We ran DFT-r2SCAN on SnTiMg (P4/nmm, No. 129) and found that its crystallographic density Dx is 4.89 g/cc, its formation energy ΔEcp relative to the most competing phases is 32 meV per atom, its crystal binding energy relative to isolated atoms is 3.50 eV atom⁻¹ and its Fermi-level density of states is 0.38 per eV per atom.
We ran DFT-r2SCAN on Nb2Ni3Al (R-3m) and found that its crystallographic density Dx is 8.05 g/cc, its formation energy ΔEcp relative to the most competing phases is 4 meV per atom, its crystal binding energy relative to isolated atoms is 5.44 eV atom⁻¹ and its Fermi-level density of states is 0.86 per eV per atom.
When VBr3 (BiI3 type, R-3) is measured, the formation enthalpy is -447 kJ/mol. We ran r²SCAN+U+rVV10 on VBr3 (Fddd, No. 70) and found that its ΔEf is -1.05 eV atom⁻¹.
We ran DFT-r2SCAN on BeKH3 (I4/mmm, No. 139) and found that its computed band gap is 4.79 eV.